Computed values

ωB97M-V//ωB97X-D3(BJ) predicts that the gas-phase dissociation MnCp(NH2)⁻ → Mn(NH2)⁻ + Cp (remark: not checked against measurements) has a 0 K dissociation energy of 2.73 eV.
ωB97M-V//ωB97X-D3(BJ) predicts that the gas-phase dissociation SiH(NMe2)⁻ → Si(NMe2)⁻ + H (remark: not checked against measurements; a ground state's spin is unsure; more diffuse functions might bind the anion more; the ion is at best metastable) has a 0 K dissociation energy of 3.19 eV.
ωB97M-V//ωB97X-D3(BJ) gives the gas-phase dissociation AlMe2(NMe2)⁻ → AlMe2⁻ + NMe2 (remark: not checked against measurements; the ion is at best metastable) a 0 K dissociation energy of 2.89 eV.
ωB97M-V//ωB97X-D3(BJ) gives the gas-phase dissociation AlCpCl⁺ → AlCp⁺ + Cl (remark: not checked against measurements) a 0 K dissociation energy of 4.57 eV.
ωB97M-V//ωB97X-D3(BJ) predicts that the gas-phase fragmentation [RuBr₂(CO)₄]⁺ → [RuBr₂(CO)₃]⁺ + CO (remark: not checked against measurements) has a 0 K dissociation energy of 1.47 eV.
ωB97M-V//ωB97X-D3(BJ) gives the gas-phase dissociation SeHEt⁺ → SeH + C2H5⁺ (remark: not checked against measurements) a 0 K dissociation energy of 1.84 eV.
ωB97M-V//ωB97X-D3(BJ) predicts that the gas-phase dissociation Ru(OAc)⁺ → Ru + OAc⁺ (rearranged) (remark: not checked against measurements; an atom's spin-orbit lowering may be too small) has a 0 K dissociation energy of 4.14 eV.
ωB97M-V//ωB97X-D3(BJ) gives the gas-phase dissociation MoCp(CO)(NO)⁺ → MoCp(NO)⁺ + CO (remark: not checked against measurements; the double hybrid and the other functionals disagree; spin-contaminated) a 0 K dissociation energy of 1.41 eV.